With r²SCAN, we obtain for an O atom (bonded to 1 In, 1 Ga and 1 Zn; 3.96 Å from the defect) at interstitial H (charge -1; as H on metal; nearest metals Zn at 1.8 Å, Zn at 2.0 Å, Ga at 2.0 Å, Ga at 2.8 Å and Zn at 3.1 Å) in amorphous InGaZnO4 (cooled at 3 K/ps) (remark: such values missed their lab check; a learned potential made the glass; usually not the lowest form at this charge) a ¹⁷O quadrupolar coupling constant C_Q of 4.59 MHz and an EFG asymmetry parameter η of 0.54.